r2SCAN run on Ni2AgCuSn4 (No. 164) finished: bulk modulus K = 99 GPa
TM run on ScZrSnN (No. 187) (remark: doubtful: it includes the strain energy of another functional's geometry) finished: E_f = -1.37 eV/atom
PBEsol run on In6PAs5 (No. 21) finished: cell volume per atom = 27.6 Å3/atom
LDA run on Au2SnSb2 (R-3m), +1.5% biaxial strain in the (0001) plane finished: density of states within about 0.2 eV of the Fermi energy = 0.493 states/eV per atom, energy difference ΔE with respect to the unstrained lattice = 2.008 meV atom⁻¹, half-trace of the in-plane stress tensor (compression negative) = 0.992 GPa
optB88-vdW run on NbV2Ge6 (C222), -2.25% biaxial strain in the (010) plane finished: density of states within about 0.2 eV of the Fermi energy = 0.529 states/eV per atom
PET-OMat-S (machine-learned potential) run on PtAgCu2Al6 (No. 156) finished: cell volume per atom = 16.1 Å3/atom
HSE06 run on KAg3HfTe4 (No. 215) finished: calculated minimum direct band gap = 3.030 eV, reciprocal of the direction-averaged inverse hole effective mass = 0.571 m_e
PBEsol+SOC run on Ru2CoAl (P4/mmm) finished: density of states within about 0.2 eV of the Fermi energy = 1.353 states/eV per atom, maximum site-projected spin moment = 1.415 Bohr magnetons, highest atom-resolved orbital moment m_L in absolute value = 0.119 Bohr magnetons